First-principles data

| Formula | Space group | System | Theory | Remark | Hf-177 isotropic HFCC [MHz] | Dipolar ¹⁷⁷Hf hyperfine coupling constant T (A∥ = a_iso + 2T) [MHz] |
|---|---|---|---|---|---|---|
| monoclinic HfO2 | P21/c | interstitial Mo, charge -3, spin 1/2, about C1 symmetry, nucleus: Hf with 7 O at 2.10 to 2.28 Å and 1 Mo at 2.55 Å, 2.55 Å from the atom with the most spin | PBEsol on HSE06 geometries | hardly checked against measurements for such a metal; this charge is never the stable one; the orbital term is left out, and may be large; the isotropic part lacks core polarization | 32.6 | 5.84 |
| HfSiO4 (hafnium silicate) | I4_1/amd | oxygen–silicon divacancy, charge -1, spin 1/2, about C1 symmetry, nucleus: Hf with 8 O at 1.99 to 2.41 Å, 2.13 Å from the atom with the most spin | r2SCAN on HSE06 geometries | this charge is never the stable one; the isotropic part lacks core polarization | -0.64 | 1.41 |
| HfZrO4 | Pc | La on Hf's site, polar orthorhombic phase, Hf and Zr in alternate (001) planes, charge +1, spin 1, about C1 symmetry, nucleus: Hf with 7 O at 2.02 to 2.25 Å, 7.2 Å from the atom with the most spin | r2SCAN on HSE06 geometries | a lower, rearranged state exists; the defect's images may have set the spin's place; the isotropic part lacks core polarization | -10.8 | -0.41 |